DFT results

formula; space group; theory; formation energy per atom [eV atom⁻¹]
ZrTi3O8; #115; DFT-r2SCAN; -3.45